HSE06 predicts that the (100) orthorhombic La3Cu surface (space group Imm2, no. 44) (3.6 Å thick film) has a vacuum work function of 2.86 eV.

r²SCAN predicts that the (110) tetragonal Y5Cu4Al surface (space group P4/mmm, no. 123) (4.9 Å thick film) has a vacuum work function of 3.18 eV.

SCAN+rVV10 gives a film with its surfaces parallel to the (010) planes of LaNi2Zn5 (~7 Å thick, indexed on the ordered crystal's axes, outermost Zn replaced by Hg) a vacuum work function of 4.17 eV.

PBEsol gives the (110) tetragonal Fe6CoPt2Ni surface (space group P4mm, no. 99) (7.7 Å thick film) a vacuum work function of 4.96 eV.

HSE06 predicts that a (110) film of RhPdZnGa (about 8 Å thick, with Sn for the outermost Ga) has a vacuum work function of 4.64 eV.

MS-B86bl predicts that the (110) monoclinic Pd5Te surface (space group C2/m, no. 12) (9.2 Å thick film) has a vacuum work function of 4.69 eV.

WC predicts that the (101) tetragonal BaLa2O2 surface (space group I4/mmm, no. 139) (12.2 Å thick film) has a vacuum work function of 0.81 eV.

PBEsol predicts that the (311) L12 Au3Cu surface (4.8 Å thick film) has a vacuum work function of 5.15 eV.

mTASK predicts that the (110) surface of Ge5Te6 (space group C2/m) (5.8 Å film) (remark: doubtful: the cells may differ in a second way, such as a distortion that only some of them made, so their differences needn't come from the stated change) has a vacuum work function of 4.58 eV.

PBEsol gives the (101) tetragonal Y5Pd4In surface (space group P4/mmm, no. 123) (3.4 Å thick film) a vacuum work function of 3.39 eV.

PBEsol gives a (010) film of CaMg5Sn6 (about 14 Å thick ({110} on the underlying tetragonal axes), with Li for the outermost Mg) (remark: doubtful) a vacuum work function of 3.68 eV.

r²SCAN gives the (0001) hexagonal ZrZn3 surface (space group P63/mmc, no. 194) (10.8 Å thick film) a vacuum work function of 3.85 eV.

r²SCAN predicts that the (001) surface of Ti6C2O (space group P42/mnm) (4.6 Å film) has a vacuum work function of 3.52 eV.

PBEsol predicts that the (010) monoclinic Pt3Cu7 surface (space group C2/m, no. 12) (7.5 Å thick film) has a vacuum work function of 5.08 eV.

PBEsol gives the (10-10) hexagonal LaC8 surface (space group P6/mmm, no. 191) (8.6 Å thick film) a vacuum work function of 1.85 eV.

SG4 gives the (110) tetragonal Zr4TiZn surface (space group P4/mmm, no. 123) (8.7 Å thick film) a vacuum work function of 3.77 eV.

r²SCAN predicts that a film with its surfaces parallel to the (001) planes of BaRhIn2 (thickness of about 8 Å, with substitution of the outermost In by Mg) has a vacuum work function of 3.35 eV.

PBEsol gives the (010) orthorhombic Ru3GaAl2 surface (space group Cmmm, no. 65) (6.3 Å thick film) a vacuum work function of 4.84 eV.

LDA predicts that the (10-10) hexagonal La3CoAl3Si2 surface (space group P-62m, no. 189) (18.4 Å thick film) has a vacuum work function of 2.93 eV.

HSE06 gives the (100) surface of MoCoP (space group Pnma) (8.6 Å film) a vacuum work function of 4.97 eV.

HISS predicts that the (110) surface of HfTi2Se (space group Cmcm) (9.9 Å film) has a vacuum work function of 3.19 eV.

r²SCAN gives a (100) film of Ca6GaAl (about 13 Å thick ({110} on the underlying tetragonal axes), with In for the outermost Al) a vacuum work function of 2.98 eV.

r²SCAN predicts that the (010) monoclinic Ca2FeMoO6 surface (space group P21/c, no. 14) (8.3 Å thick film) (remark: doubtful) has a vacuum work function of 4.19 eV.

HISS gives the (001) surface of Ta2Pt4Ni3 (space group C2/m) (15.1 Å film) a vacuum work function of 4.71 eV.

optPBE-vdW gives the (010) monoclinic NbRh surface (space group P21/m, no. 11) (11.4 Å thick film) a vacuum work function of 4.69 eV.

HSE06 gives the (001) tetragonal Au2Cu surface (space group I4/mmm, no. 139) (17.2 Å thick film) (remark: doubtful: the k-mesh, or the interpolation on it, may be too coarse) a vacuum work function of 4.86 eV.

r²SCAN gives the (101) surface of NbCu2 (space group I4/mmm) (10.5 Å film) a vacuum work function of 4.42 eV.

HSE06 gives a (100) film of CoZnSn (about 10 Å thick (on the ordered crystal's own axes)) (remark: doubtful: a missing or small moment may come from starting with too little spin, or none) a vacuum work function of 4.46 eV.

PBEsol predicts that the (110) tetragonal MnCo4 surface (space group I4/m, no. 87) (3.9 Å thick film) has a vacuum work function of 4.55 eV.

PBEsol+SOC predicts that the (110) surface of VNbO4 (space group C2/m) (3.7 Å film) has a vacuum work function of 4.67 eV.

HSE06 predicts that the (110) monoclinic Ti3Al7 surface (space group C2/m, no. 12) (7.5 Å thick film) has a vacuum work function of 4.05 eV.

TM predicts that the (111) cubic PdIn2 surface (space group Fm-3m, no. 225) (7.3 Å thick film) (remark: doubtful) has a vacuum work function of 4.14 eV.